First-principles data

Crystal; Method; net magnetization [Bohr magnetons per atom]
fluorite-type dibismuth tetroxide; DFT-r2SCAN; 0.00